First-principles data

* AgAlSeS(110) surface [I2$_{1}$2$_{1}$2$_{1}$], Se-terminated, with AgAl beneath, from the bulk band edges: DFT-r2SCAN E$_{vac}$ − E$_{CBM}$ 4.1 eV
* Mo$_{0.375}$In$_{0.625}$P [F-43m], statistically disordered mixed crystal: r2SCAN+rVV10 (remark: The cell didn't keep the structure that is given, since its atoms lie 0.42 Å (rms) from their sites, so its values are those of a distorted form) mean abs. μ$_{spin}$ in Mo spheres 0.34 Bohr magnetons
* La$_{1.25}$Gd$_{0.75}$Sn$_{2}$O$_{7}$ [Fd-3m], statistically disordered mixed crystal: DFT-HSE06 computed bandgap 4.5 eV
* C$_{9}$H$_{7}$BrCuN$_{3}$O$_{2}$(103) surface [P-1], terminated by 2 H (out of C$_{3}$H$_{2}$), with O (out of O$_{2}$NH), C$_{2}$NHBr (out of C$_{3}$N$_{2}$HBr), half a plane of C, CN (out of C$_{3}$N$_{2}$HBr), ONH (out of O$_{2}$NH), 3 C (out of C$_{3}$H$_{2}$) and CuH beneath, from the bulk band edges: DFT-HSE06 E$_{vac}$ − E$_{CBM}$ 3.4 eV
* polar orthorhombic hafnia, B$_\text{i}$ diffusion, q=+3: DFT-r2SCAN E$_{mig}$ along [0 0 1] 0.71 eV, upper limit of the migration energy within the (0 1 0) plane 1.39 eV, upper bound on the 3D migration barrier 2.57 eV
* In$_{4}$As$_{3}$P(010) surface [Pmm2], InAs-terminated, with InAs and InAs beneath, from the bulk band edges: r2SCAN+rVV10 E$_{vac}$ − E$_{CBM}$ 4.8 eV
* Zr$_{2}$CuSi$_{4}$(010) surface [Cmcm], Si-terminated, with Zr beneath: DFT-r2SCAN E$_{vac}$ − E$_{F}$ 4.1 eV
* Cu$_{2}$GaBSe$_{4}$(101) surface [I-4], Se-terminated, with Ga beneath and, on the other side, Cu-terminated, with Se and Cu beneath: DFT-r2SCAN surface energy averaged over both terminations 0.50 J/m^2, isotropic part of the mean tensile surface stress -0.3 N/m
* B2 TiRh(111) surface [Pm-3m], terminated by half a plane of Ti, with Rh beneath: DFT-r2SCAN shift of the outer Ti atoms toward the vacuum, relative to the slab midplane -0.20 angstrom
* TlTaS$_{3}$ [Pnma], sulfur vacancy (VS), Wyckoff 4c, x = 0.25, y = 0.25, z = 0.79: DD-RSH-CAM (remark: further charges may be stable) (+2/+1) defect level above the top of the valence band 1.14 eV, (+2/+1) defect level below the bottom of the conduction band 0.02 eV, (+1/0) defect level above the top of the valence band 1.16 eV, (+1/0) defect level below the bottom of the conduction band 0.00 eV
* Ca$_{3}$AsCl$_{3}$ [Pm-3m], selenium dopant on an arsenic site (SeAs): DFT-HSE06 (+1/0) defect level above the top of the valence band 2.63 eV, (+1/0) defect level below the bottom of the conduction band 0.10 eV
* In$_{2}$AlSb$_{3}$ [I-4m2], tin dopant on an indium site (SnIn), growth conditions giving the lowest defect formation energy: r2SCAN+rVV10 with HSE06 band edges defect formation energy of the +1 charge state for E$_{F}$ at the valence band edge -0.19 eV, defect formation energy of the 0 charge state for E$_{F}$ at the valence band edge 0.74 eV, defect formation energy of the -1 charge state for E$_{F}$ at the valence band edge 1.89 eV
* YBiO$_{4}$(110) surface [C2/c], O-terminated, with Y beneath: DFT-r2SCAN specific surface energy 1.2 J/m^2
* HfSe$_{1.259}$S$_{0.741}$ [P-3m1], statistically disordered mixed crystal: r2SCAN+rVV10 alloy mixing energy E$_{mix}$ 2.6 meV per atom, regular-solution interaction parameter 0.017 eV per shared site, density 6.88 g/cm3, volume expansion relative to Vegard's rule 0.6 %
* rhombohedral yttrium oxyfluoride, yttrium-vacancy-assisted migration of yttrium-site tin, q=-2: RPA+ on HSE06's orbitals (remark: this method missed its lab check) E$_{m}$ in the (0 0 1) plane 3.33 eV
* Mg$_{3}$TeSe$_{2}$ [Cc], fluorine dopant on a selenium site (FSe), 4a position with (x, y, z) = (0.39, 0.25, 0.63): r2SCAN+rVV10 with HSE06 band edges (+1/0) defect level above the top of the valence band 2.44 eV, (+1/0) defect level below the bottom of the conduction band 0.81 eV, (0/-1) defect level above the top of the valence band 2.59 eV, (0/-1) defect level below the bottom of the conduction band 0.65 eV